Computed values

When Cu5O4F (P21/m) is calculated with r2SCAN+rVV10, the mass per unit volume is 5.46 g/cc, the formation energy ΔEcp relative to the most competing phases is 52 meV atom⁻¹, the E_coh per atom is 4.16 eV per atom and the N(EF) is 0.09 per eV per atom.
When Sr2Ca2Cu2Fe2O9 (P4/mmm) is calculated with r2SCAN+U, the atomic volume is 12.3 Å³/atom.
We ran r²SCAN on tetragonal IrCoMn6 (I4/mmm, #139) and found that its K0 is 112 GPa.
We ran r²SCAN on tetragonal Mn2Ti2HfH2 (I4/mmm, #139) and found that its atomic volume is 12.5 Å³/atom.
When FeCuAsI (C2/m) is calculated with r2SCAN+rVV10 (remark: the magnetic order is undecided), the magnetic moment per atom is 0.62 μB per atom.
We ran r2SCAN+rVV10 on LiH (F-43m) and found that its magnetic moment per atom is 0.00 μB per atom.
When Ca2Sc2O5 (Cmcm) is calculated with r²SCAN, the shear modulus is 77 GPa and the E-modulus is 198 GPa.
When hexagonal GaCo3Ge2 (P6/mmm, #191) is calculated with r²SCAN, the atomic volume is 13.7 Å³/atom.